With r2SCAN+rVV10 on r2SCAN geometries, we obtain for an interstitial W atom in OSG (SiCOH) with two methyl groups per three Si atoms (E_F = E_CBM − E_g/2) (remark: not checked against measurements; the glass is a bond-switching model; a higher charge may be more stable; no lower charge was tried) a charge state with the lowest formation energy of 0.00 e.
Calculations on a Zn dopant on a Ga site adjacent to F at an interstitial site in alpha-gallium(III) nitride (charge -1, Cs symmetry, atom: the defect's F, with 1 Zn, 4 Ga and 6 N as neighbours) with r²SCAN yield an ω_E (stiffest axis, all other atoms clamped) of 453 1/cm, an Einstein wavenumber along the intermediate principal axis (all other atoms fixed) of 346 1/cm and a lowest principal Einstein frequency of the atom with the rest of the lattice held fixed of 323 1/cm.
With r2SCAN on HSE06 geometries, we obtain for a C dopant on an O site adjacent to a N dopant on an O site in monoclinic zirconium oxide (charge +2, spin 1/2, on the O site with 3 Zr at a mean 2.09 Å and the O site with 3 Zr at a mean 2.09 Å, about C1 symmetry, nucleus: O with 4 Zr at 2.12 to 2.37 Å, 3.53 Å from the atom with the most spin) a ¹⁷O nuclear quadrupole coupling e²Qq/h of -0.68 MHz and an integrated spin magnetization in the atom's Voronoi volume of 0.011 electrons.
With PBEsol on r2SCAN geometries, we obtain for vacancy-mediated Ga diffusion in molybdenum monocarbide in P-6m2, hexagonal (occupying the Mo lattice site, associated with a missing Mo atom) (remark: the same calculation in r2SCAN missed its lab check) an E_a for diffusion at constant c_v of 2.42 eV.
With PBEsol ΔSCF on r2SCAN+rVV10 geometries, we obtain for a surface Zn atom (bonded to 3 O, and to C of the adsorbate; 0.7 Å below the adsorbate-free surface's top heavy atom) beside intact adsorbed Pt(MeCp)Me3 on a-InGaZnO4 with OH coverage of 6.9 nm⁻² (coverage 0.86 × 10¹⁴ cm⁻²) (remark: its lab check passed, but had no case like this; one small patch, and a learned potential made the glass; the surface is metastable, as it has a lower form; partly dissociated, with a bond stretched by over 18%; its calibration, in a metal, may not carry over; a bond of the surface opens) a Zn 2p3/2 binding energy (referenced to the vacuum level of the adsorbate-free surface, calibrated to one measured line) of 1026.25 eV.
Calculations on a Co atom (in a molecule with no bond to the surface; bonded to 5 C and Co; one of 2 alike) of intact adsorbed dicobalt hexacarbonyl tert-butylacetylene on β-Si3N4(0001) with 6.0 NH2 and 6.0 NH per nm² (coverage 0.67 per nm²) with r2SCAN+rVV10 yield a shortest Co–C bond of 1.74 Å, a longest Co–C bond of 1.97 Å, a Co–Co bond length of 2.45 Å and a z coordinate relative to the highest non-hydrogen atom of the slab without adsorbate of 3.6 Å.
Calculations on the gas-phase formation of SiH(OH)3 and HCl from SiHCl(OH)2 and H2O by protonolysis with ωB97X-D3(BJ) yield a ΔS_rxn at 298 K and 1 bar of -7.4 J/(mol K) and a ZPE correction to ΔH_rxn of -5.0 kJ mol⁻¹.
Calculations on the band of the bend of SH bonded to Ge (the lower in wavenumber of 2 such; one mode per cell) at the reacting site before the step S-H* + SiMe3(NMe2) → S-SiMe3* + HNMe2 on Ge(100)-(2×1) surface made up of H–Ge–Ge–SH dimers with all SH groups on one side of the row (computational cell 1.3 nm² in area) with rev-vdW-DF2 yield a harmonic wavenumber of 671 1/cm.
Calculations on an isolated W atom adsorbed at the B-type ledge of Ir(111) (triangular microfacet geometry) with r2SCAN+rVV10 (remark: the adatom is metastable, as it's lower once it enters or rearranges the surface; the program warned about an electronic state) yield a closest Ir contact distance at the base of the step of 2.46 Å, an AIM atomic charge at the step's foot of 1.00 e and an absolute Hirshfeld spin magnetic moment at the base of the step of 0.00 μ_B.
With rev-vdW-DF2, we obtain for the band of the skeletal bend at CH bonded to two C and Ir (mixed with the antisymmetric Ir-C stretch of CH bonded to two C and Ir; the lower in wavenumber of 2 such; one mode per cell) at the reacting site after the step O-H* + Ir(EtCp)(cod) → O-Ir(cod)* + EtCpH (cod = 1,5-cyclooctadiene) on α-cristobalite SiO2(101) surface with 4.9 single silanol groups per nm² (computational cell 1.6 nm² in area) (remark: not checked against measurements; the product may have lower forms) an infrared intensity I_⊥ (per cell, field perpendicular to the surface plane) of 0.0 km/mol.
Calculations on the reaction Bi(CH3)3(g) → Bi(CH3)2* + CH3* (dissociative adsorption; Bi(CH3)2 goes to the Sb atom and CH3 to the Ga atom) at two bonded surface atoms (bare Ga and bare Sb) on clean GaSb(110) (1.58 nm² cell) with r2SCAN+rVV10 (remark: this method missed its lab check on barriers; a higher saddle may lie on the way) yield an activation energy from the adsorbed state of 1.31 eV, an apparent activation energy (TS relative to the separated reactants) of 0.45 eV, a reverse activation energy of 1.96 eV and an overall energy barrier (largest rise from any state to a later one) of 1.31 eV.
With PW6B95-D3(BJ)//ωB97X-D3(BJ), we obtain for the gas-phase formation of W(CH3CH2O)F5 and HF from WF6 and CH3CH2OH by protonolysis (remark: the same calculation in ωB97M-V missed its lab check on activation energies) an enthalpy barrier at 298 K with respect to the free reactants on the singlet potential energy surface of 48.3 kJ mol⁻¹.